Simulation summary

Bi2InSbTe6, atomically thin sheet | DFT-PBE (remark: doubtful) | E_vac − E_CBM 4.6 eV
Sn3S4Se2, sheet, +0.75% uniaxial strain in its plane, at right angles to a shortest lattice vector | DFT-PBEsol | E_vac − E_CBM 5.2 eV
GeBiSbTe4, sheet | DFT-PBE (remark: doubtful) | E_vac − E_CBM 4.2 eV
GaS, sheet, +0.75% uniaxial strain in its plane, at right angles to a shortest lattice vector | HSE06@PBE | E_vac − E_CBM 3.5 eV